With DD-PBE0 on HSE06 geometries, we obtain for a Nb dopant on a Zr site (Nb_Zr) in monoclinic zirconium dioxide (charge 0, spin 1/2, about C1 symmetry, nucleus: Zr with 7 O at 2.05 to 2.28 Å, 3.43 Å from the atom with the most spin) (remark: hardly checked against measurements for such a metal; the isotropic part is numerically unsure by about 3 MHz; the isotropic part lacks core polarization) an isotropic ⁹¹Zr HFCC of -12.5 MHz.